{"compound": "the reaction H2O* → OH* + H* on Ir(111) precovered with 2.9 CH2CHCH2 per nm²", "system": "1.03 nm² cell", "method": "optB88-vdW//rev-vdW-DF2", "remark": "the same calculation in rev-vdW-DF2 missed its lab check on clean surfaces' barriers; it binds differently on the clean surface", "transition-state energy relative to that on the clean surface, both referenced to the gas phase [eV]": -0.01}
{"compound": "the reaction Rh(acac)(cod)* → Rh(cod)* + acac* on Rh(111) precovered with 10.2 Si per nm²", "system": "1.57 nm² cell, acac: acetylacetonate, cod: 1,5-cyclooctadiene", "method": "optB88-vdW//rev-vdW-DF2", "remark": "the same calculation in rev-vdW-DF2 missed its lab check on clean surfaces' barriers; only an estimate, as no saddle converged; it binds differently on the clean surface; the clean surface's value is doubtful", "transition-state energy relative to that on the clean surface, both referenced to the gas phase [eV]": -1.14}
{"compound": "reaction Ru(C2H5)Cp(CO)2* → Ru(C2H5)(CO)2* + (Cp)* on Ru(0001) precovered with 5.0 O per nm²", "system": "slab area 1.59 × 10⁻¹⁴ cm² per cell", "method": "r2SCAN+rVV10//rev-vdW-DF2", "remark": "the same calculation in rev-vdW-DF2 missed its lab check on clean surfaces' barriers; the barrier may be too high, as the path starts above the reactants' lowest state; DFT didn't follow the whole path; the clean surface's value is doubtful", "transition-state energy relative to that on the clean surface, both referenced to the gas phase [eV]": 1.14}
{"compound": "reaction MoO2(acac)2* → MoO2(acac)* + acac* on Mo(110) precovered with 9.1 NH per nm²", "system": "1.75 nm² cell, acac: acetylacetonate", "method": "r2SCAN+rVV10//rev-vdW-DF2", "remark": "the same calculation in rev-vdW-DF2 missed its lab check on clean surfaces' barriers; the layer has a lower arrangement that the search missed; the barrier may be too high, as the path starts above the reactants' lowest state; the layer rearranges into a higher form than its reference, and a lower one may exist; only an estimate, as no saddle converged", "transition-state energy relative to that on the clean surface, both referenced to the gas phase [eV]": 3.58}